monoclinic La3AgAl3 (C2/m, #12) by r2SCAN meta-GGA -> ε2^inter(0.5 eV) 78, ε2^inter(0.75 eV) 53, ε2^inter(1 eV) 37, ε2^inter(1.25 eV) 30, ε2^inter(1.5 eV) 26, ε2^inter(2 eV) 22
YCoGa6 (P4/mmm) by r2SCAN meta-GGA -> gallium 4p occupation number per atom 2.1, barycentre of the filled part of the Ga 4p band referenced to the Fermi energy -3.96 eV
K2TlBO3 (Pmmn) by r²SCAN + spin-orbit coupling -> valence-band spin splitting 0.00 meV, valence-band spin-splitting coefficient α 0.00 eV Å, energy separation of the spin-split conduction bands 0.00 meV, conduction-band spin-splitting coefficient α 0.00 eV Å
Mn2RhS4 (Imma) by r2SCAN meta-GGA -> ρλ along the worst axis 119 ×10⁻¹⁶ Ω m²